First-principles data

DFT (r2SCAN) run on Pb4O2SBr2 (C2/m) finished: lowest ω_opt(Γ) (< 0 if imaginary) = 43.73 1/cm, one-third of the trace of the high-frequency dielectric tensor = 6.122, polarization-averaged long-wavelength refractive index = 2.474
hybrid DFT (HSE06) run on V7Re (I4/mmm) finished: lowest ω_opt(Γ) (< 0 if imaginary) = 129.4 1/cm
PET-OMat-S (machine-learned potential) run on NiSi (Pmmn), +3.38% shear strain between [001] and [010] finished: lowest ω_opt(Γ) (< 0 if imaginary) = 182.8 1/cm
DFT (PBEsol) run on tetragonal HfTiMnNi (P4mm, tetragonal), keeping the HfTiMnRh lattice finished: lowest ω_opt(Γ) (< 0 if imaginary) = 102.9 1/cm
DFT (PBEsol) run on orthorhombic PbSi3CGe3 (Amm2, orthorhombic) finished: lowest ω_opt(Γ) (< 0 if imaginary) = 34.55 1/cm
AM05 run on trigonal NaInS2 (P3m1, trigonal) finished: lowest ω_opt(Γ) (< 0 if imaginary) = 92.92 1/cm
hybrid DFT (HSE06) run on rhombohedral ZrNbMoP3 (R3, rhombohedral), keeping the TaNbMoP3 lattice finished: lowest ω_opt(Γ) (< 0 if imaginary) = 199.1 1/cm
GFN1-xTB (tight binding) run on InAl4P4As (R3m) finished: lowest ω_opt(Γ) (< 0 if imaginary) = 40.38 1/cm
MACE-MPA-0 (machine-learned potential) run on monoclinic Cs2CaCd2Te4 (C2/m, monoclinic) finished: lowest ω_opt(Γ) (< 0 if imaginary) = 32.93 1/cm
PET-OMAD-S+D3(BJ) (machine-learned potential) run on rhombohedral ordered InSbS1.5Se1.5 (R3m, rhombohedral) finished: lowest ω_opt(Γ) (< 0 if imaginary) = 29.72 1/cm
DFT (PBEsol) run on RbSeO4 (P-1) finished: lowest ω_opt(Γ) (< 0 if imaginary) = 38.89 1/cm
hybrid DFT (HSE06) run on tetragonal Na2MgSiTe4 (I-42m, tetragonal), keeping the Na2MgSiSe4 lattice finished: lowest ω_opt(Γ) (< 0 if imaginary) = 68.13 1/cm